DFT results

a bilayer of WSiGeN4 (N-Ge-N-W-N-Si-N from the bottom) on WSiGeN4 (N-Si-N-W-N-Ge-N from the bottom) sliding from AbBcBbA BaAcAaB to AbBcBbA CbBaBbC stacking, sites lettered from the bottom, anions in capitals | rev-vdW-DF2 (remark: not checked against measurements) | lattice constant (fixed at the lone layer's): 2.959 Å | peak interlayer shear stress (out of AbBcBbA BaAcAaB stacking): 923 MPa
bilayer of α-In2Se3-type In2Te3 (fourfold side down) on α-In2Se3-type In2Te3 (fourfold side up) sliding from AcBbA BcCaB to AcBbA CaAbC stacking, sites lettered from the bottom, anions in capitals | rev-vdW-DF2 (remark: not checked against measurements; a layer's own planes slip at some shifts, so it may keep its form only by symmetry) | lattice constant (fixed at the lone layer's): 4.347 Å | change in the electrostatic potential step (vacuum above minus below): 86.5 mV | switchable 2D polarization (half the magnitude of the change in the vertical dipole per area): 0.383 pC/m
bilayer of WSSe (S-W-Se from the bottom) on WSSe (Se-W-S from the bottom) sliding from AbA BcB to AbA CaC stacking, under a vertical pressure of 8 GPa, sites lettered from the bottom, anions in capitals | LDA (remark: not checked against measurements) | lattice constant (fixed at the lone layer's): 3.191 Å | change in the electrostatic potential step (vacuum above minus below): 376.2 mV | switchable 2D polarization (half the magnitude of the change in the vertical dipole per area): 1.665 pC/m | sliding barrier: 67.63 meV per unit cell | sliding barrier per area: 7.669 meV/Å² | peak interlayer shear stress: 2081 MPa
bilayer of HfSSe (S-Hf-Se from the bottom) sliding from AbC AbC to AbC BcA stacking, sites lettered from the bottom, anions in capitals | rev-vdW-DF2 (remark: not checked against measurements) | lattice constant (fixed at the lone layer's): 3.675 Å | change in the electrostatic potential step (vacuum above minus below): -48.9 mV | switchable 2D polarization (half the magnitude of the change in the vertical dipole per area): 0.216 pC/m